Simulation summary

optB88-vdW//rev-vdW-DF2 run on Ir(hfac) adsorbed on Ir(211), hfac: hexafluoroacetylacetonate (remark: the same calculation in rev-vdW-DF2 missed its lab check) finished: formation energy relative to Ir(s), H2O(g), CH4(g), HF(g) and H2(g) = 7.92 eV
PBEsol ΔSCF on r2SCAN+rVV10 geometries run on fluorinated monoclinic HfO2(-111), with 18.3 F per nm², surface Hf atom (bonded to 3 O and 5 F; 2.1 Å below the adsorbate-free surface's top heavy atom) beside intact adsorbed HfCl4, coverage 0.76 per nm² (remark: its lab check passed, but had no case like this; the surface is metastable, as it has a lower form; partly dissociated, with a bond stretched by over 18%; its calibration, in a metal, may not carry over; a bond of the surface opens; less sure for a transition metal in a compound) finished: Hf 4f7/2 BE (vs. E_vac of the adsorbate-free surface, one-point calibration to experiment) = 24.35 eV
ωB97M(2)//PBE0-D3(BJ) run on gas-phase reaction MoO2Cl2(NMe3) → MoO2Cl2 + NMe3 (remark: this method missed its lab check) finished: ΔH_diss(298 K) of the bond = 92.2 kJ/mol
r2SCAN+rVV10 run on hydroxylated α-Al2O3(0001) surface (15.3 bridging OH nm⁻²), reaction O-H* + SiH3(NSi2H6) → O-SiH3* + disilazane (first ligand exchange), 1.37 nm² surface cell finished: formed Si-O bond length in the final state (FS) = 1.62 Å
a collision-limit estimate on PBE0-D3(BJ) run on gas-phase reaction P(OMe)3 → P(OMe)2 + OMe (remark: not checked against measurements) finished: log10 k∞ (s⁻¹), upper bound, 200 °C = -20.6, log10 k∞ (s⁻¹), upper bound, 300 °C = -13.7, log10 k∞ (s⁻¹), upper bound, 400 °C = -8.8
ωB97M-V/SMD//B3LYP-D4 with 12 explicit outer waters plus a DLPNO-CCSD(T) correction found without them run on the aqueous equilibrium [TiO(OH)4]²⁻ + C2H5NO2 ⇌ [TiO(C2H4NO2)(OH)3(H2O)]²⁻, ligand, in any protonation state: glycinate (remark: not checked against measurements, and ωB97M-V/SMD's mean absolute error on binding constants is 1.8 log units) finished: logarithmic equilibrium constant log K at 25 °C = 1.6
ωB97X-V run on the gas-phase oxidative addition Ru(cymene) + H2 → RuH2(cymene), cymene: p-cymene finished: q_Hirshfeld(Ru) in the first reactant = 0.19 e
B2GP-PLYP-D3(BJ)//ωB97X-D3(BJ) run on gas-phase dissociative electron attachment e⁻ + Zr(OiPr)4 → Zr(OiPr)3 + OiPr⁻ (remark: not checked against measurements) finished: thermochemical threshold at 0 K = 3.28 eV
r2SCAN-D4//ωB97X-D3(BJ) run on gas-phase ion-pair formation e⁻ + SnCl4(thf) → SnCl4⁻ + THF⁺ + e⁻, thf: tetrahydrofuran (remark: not checked against measurements) finished: thermochemical threshold at 0 K = 6.89 eV
rev-vdW-DF2 run on reaction Al(acac)(CH3)* → Al(acac)* + CH3* on Co(0001), acac: acetylacetonate finished: Al-C bond length in the transition state (breaking bond) = 2.58 Å, TS imaginary mode frequency with a frozen slab (absolute value) = 113 cm^-1, net Bader charge on the adsorbate in the activated complex = 0.10 e, change in forward activation energy on including zero-point energy = -0.03 eV
harmonic transition-state theory on optB88-vdW//rev-vdW-DF2 run on the reaction AlH3(N(CH3)3)* → AlH3* + N(CH3)3* on Al/Ir-terminated IrAl(110) (remark: the same calculation in rev-vdW-DF2 missed its lab check on barriers; it probably has a faster way to split) finished: lg(k_fwd/s⁻¹) at 200 °C = 4.8, lg(k_fwd/s⁻¹) at 300 °C = 6.3, lg(k_fwd/s⁻¹) at 400 °C = 7.4, log10 of the reactive sticking probability at 300 °C = 0.0
r2SCAN+rVV10//rev-vdW-DF2 run on bond cleavage in Ti(CH2)(CH3)* to yield Ti(CH3)* and CH2* on the Si-terminated TiSi(210) slab (bulk cell with b < c < a) (remark: the same calculation in rev-vdW-DF2 missed its lab check) finished: forward barrier Ea,fwd, referenced to the adsorbed reactant = 0.83 eV
DFT-r2SCAN run on single oxygen vacancy near the interface between (100)-oriented orthorhombic Hf0.5Zr0.5O2 and the amorphous Al2O3 beneath it, a-Al2O3 side, 0.0 Å from interface 1, local coordination 2 Al + 1 Hf + 1 Zr (remark: one site in one model; a lower electronic state wasn't relaxed; the same calculation in HSE06 missed its lab check) finished: effective correlation energy U (negative for negative-U behavior), charge state -1 = 0.41 eV
ωB97M-V//ωB97X-D3(BJ) run on the gas-phase dissociation Mo(NtBu)H2⁺ → Mo(NtBu)H + H⁺ (remark: not checked against measurements) finished: 0 K dissociation energy = 9.46 eV
binary-encounter-Bethe (BEB) theory on Hartree-Fock orbitals with an ωB97M-V threshold run on gaseous ZnCl(OPh), name: chloro(phenoxo)zinc (remark: not checked against measurements) finished: total ionization cross section at an incident electron energy of 70 eV = 18.7 Å², total ionization cross section at an incident electron energy of 100 eV = 18.5 Å², total ionization cross section at an incident electron energy of 200 eV = 15.2 Å², total ionization cross section at an incident electron energy of 500 eV = 9.28 Å², total ionization cross section at an incident electron energy of 1000 eV = 5.76 Å²
a collision-limit estimate on PBE0-D3(BJ) run on gas-phase reaction Mg(OAc)2 → Mg(OAc) + OAc (remark: not checked against measurements) finished: log10 k∞ (s⁻¹), upper bound, 200 °C = -36.0, log10 k∞ (s⁻¹), upper bound, 300 °C = -26.1, log10 k∞ (s⁻¹), upper bound, 400 °C = -19.1
PBEsol (partly with r2SCAN force constants) + T-matrix and Boltzmann transport run on beta-gallium sesquioxide, As-on-O substitution, 3-coordinated O site shared by two Ga tetrahedra, net charge -1, arsenic shifted off the lattice site, phonon–carrier scattering omitted, N_defect = 1×10^20 cm^-3, orientation-averaged (remark: the same calculation in r2SCAN missed its lab check on dopants that give free carriers; the defect's scattering is probably a little low) finished: lattice thermal conductivity κL at 300 K including only the force-constant perturbation of the defect = 13.1 W m-1 K-1
RPBE run on dangling bond on an N atom bonded to two Si and one Ga, near Si3N4/polar-Al0.25Ga0.75N interfaces, 1.1 Å into the amorphous Si3N4 from interface 1, the metal face, (0001), of Al0.25Ga0.75N against Si3N4, total charge 0, reaction: N-H + H′2 → N-H′ + HH′ (remark: one path at one site in one model; an end point may not be fully relaxed; not checked against measurements) finished: energy of the reaction end point, taking the isolated charge-neutral passivated site plus H2(g) as zero = 2.08 eV
r2SCAN+rVV10 run on adsorbate-free Rh(111), reaction N2H4 → NHNH2* + H* (dissociative adsorption), 0.99 nm² surface cell (remark: this method missed its lab check on barriers; r2SCAN+rVV10's magnetism here may be an artefact) finished: surface reaction barrier from the adsorbed reactant, E_act = 0.89 eV, ETS relative to separated reactants = -0.84 eV, backward reaction barrier = 0.84 eV
PBE0-D3(BJ)//ωB97X-D3(BJ) run on the gas-phase dissociation RuF2(CO) → RuF(CO) + F (remark: not checked against measurements) finished: bond dissociation energy (BDE) at 0 K = 4.18 eV
r2SCAN-D4/SMD//B3LYP-D4 run on aqueous Si–Ge scission in a Si(GeH3)(OH)2-GeH3 cluster used to model SiGe (H2O as the attacking species, F⁻ as the assisting anion), reactants plus 3 explicit H2O, etchant conc. 1 M, direct non-adduct route (remark: this method missed its lab check; ωB97M-V's barriers for Ge and SiGe are far above those from measured etch rates) finished: largest free energy barrier at 25 °C measured from the reactants or any preceding minimum = 53.1 kJ/mol, common logarithm of the transition-state theory (TST) rate per bond per second in 1 molar etchant at 25 °C = 3.5
harmonic transition-state theory on optB88-vdW//rev-vdW-DF2 run on elementary step COH* + * → CO* + H* on Ru(10-11) (remark: the same calculation in rev-vdW-DF2 missed its lab check on barriers) finished: lg(k_fwd/s⁻¹) at 200 °C = 4.2, lg(k_fwd/s⁻¹) at 300 °C = 5.8, lg(k_fwd/s⁻¹) at 400 °C = 6.9, common logarithm of the rate constant of the back reaction in s⁻¹ per site, at 300 °C and unit coverages = -0.5
HSE06 on r2SCAN geometries run on zinc telluride (ZnTe) [F-43m], shear displacement of 1/2[1-10] across the (111) slip plane, shuffle-set slip, εzz = −3% (z along the slip-plane normal), with the work term for the corresponding constant stress (remark: not checked against measurements) finished: unstable stacking-fault energy, also relaxed sideways = 638 mJ/m²
DFT-r2SCAN run on La/Nb co-substituted Pca2₁ HfO2 (La on 6.25% of cation sites, Nb on 6.25% of cation sites), (001) film, εxx = εyy = -2%, single SQS cell (Hf28La2Nb2O64) (remark: not checked against measurements) finished: εr^S (static, mean) = 22.5, static relative permittivity εr along the film normal at constant strain = 23.9, tr(ε∞)/3 = 4.84, static relative permittivity εr along the long axis a at constant strain = 19.8, constant-strain static dielectric constant, b-axis component = 23.9, ε33^S (static, polar axis c) = 23.9
HISS run on β-trisilicon tetranitride [P63/m], Ge–vacancy complex (Ge_Si–Va_N), N site with Si coordination number 3 and average bond distance 1.73 Å, supercell moment 0 μB for charge +1, 1 μB for charge 0, metastable atomic arrangement for charge +1 (remark: such values missed their lab check) finished: E(q = +1, Req of q = 0) − E(q = +1, Req of q = +1) = 1.08 eV, Huang–Rhys factor in charge state +1, starting from the geometry of charge state 0 = 29, effective phonon energy ħΩ in charge state +1, along the +1/0 configuration coordinate = 32 meV, E(q = 0, Req of q = +1) − E(q = 0, Req of q = 0) = 1.42 eV, Huang–Rhys factor in charge state 0, starting from the geometry of charge state +1 = 32, effective phonon energy ħΩ in charge state 0, along the +1/0 configuration coordinate = 41 meV
rev-vdW-DF2 run on Ge in place of one Si atom in the top plane of the Co/Si-terminated CoSi(100) surface (remark: this method missed its lab check on pure metals) finished: segregation energy relative to the equivalent site 4.4 Å below the surface (negative if this site is favored) = -0.77 eV
rev-vdW-DF2 run on CCCH2O adsorbed on Cu(111) (remark: this method missed its lab check) finished: energy of formation from CH4(g), H2O(g) and H2(g) = 5.50 eV
optB88-vdW//rev-vdW-DF2 run on reaction 10/3 TaSi2(s) + TaCp(CO)4(g) → 2 SiO2(s) + 14/3 SiC(s) + 13/3 TaC(s) + 5/2 H2(g) (remark: this method missed its lab check, putting depositions too far uphill) finished: reaction energy without zero-point or thermal corrections = -16.70 eV, thermodynamic driving force as ΔG of reaction at 200 °C, each gas at 1 bar = -16.98 eV, thermodynamic driving force as ΔG of reaction at 300 °C, each gas at 1 bar = -16.91 eV, thermodynamic driving force as ΔG of reaction at 400 °C, each gas at 1 bar = -16.85 eV
transition-state theory on r2SCAN+rVV10 run on amorphous SiO2 surface bearing 4.1 OH groups per nm², tetrakis(dimethylamido)hafnium adsorbed on a full inhibitor layer of butyltrihydroxysilane (bound by Si(nBu)(OH)3 + H* → SiC4H11O2* + H2O; 2.8 per nm²), less one molecule per cell,, 1.45 nm² supercell (remark: not checked against measurements; a better pose may have been missed; one patch of a glass that a learned potential made; the slab has a lower form; with estimated vibrations) finished: Arrhenius desorption activation energy of the intact molecule at 250 °C = 1.01 eV, base-10 logarithm of the Arrhenius A factor for non-dissociative desorption in s⁻¹ at 250 °C = 22.3, 150 °C rate constant for desorption as the intact molecule, as log10(k/s⁻¹) = 10.2, 250 °C rate constant for desorption as the intact molecule, as log10(k/s⁻¹) = 12.6
DFT-PBEsol run on (10-12) twin boundary of WC (WC structure) (remark: not checked against measurements) finished: grain boundary energy = 2.373 J/m2
optB88-vdW//rev-vdW-DF2 run on the reaction MoO2F2* → MoO2F* + F* on Mo(110) precovered with 23.2 B per nm², 1.12 nm² cell (remark: the same calculation in rev-vdW-DF2 missed its lab check on clean surfaces' barriers; it binds differently on the clean surface) finished: transition-state destabilization relative to the clean surface, both energies referenced to the gas (positive = less stable) = 3.45 eV
ωB97M-V//ωB97X-D3(BJ) run on the gas-phase dissociation HNMe2⁺ → CH2NHMe⁺ + H, parent molecule: dimethylamine (remark: not checked against measurements) finished: 0 K dissociation energy = 1.49 eV